First-principles data

Formula & Case & Functional & Remark & ΔE_ads of the pre-reaction complex (negative when bound) [eV] & ΔE_rxn (separated reactants → separated products) [eV] & Energy of reaction ΔEr at the most favourable site studied (reactants and products both separated) [eV] & pre-desorption reaction energy E_rxn (vs. separated reactants) [eV] & Energy cost of releasing the product molecule from the surface into the gas phase [eV] \\
\hline
(101) surface of α-cristobalite SiO2 with 4.9 Q³ silanols per nm² & reaction O-Ta(NMe2)4* + H2 → O-TaH(NMe2)3* + HNMe2 (co-reactant's ligand exchange; following O-H* + Ta(NMe2)5 → O-Ta(NMe2)4* + HNMe2; the grafted Ta is bonded to one O of the surface), periodic cell with a 1.63 nm² cross section & rev-vdW-DF2//r2SCAN+rVV10 & not checked against measurements & -0.06 & 0.88 & 0.64 & -0.12 & 1.00 \\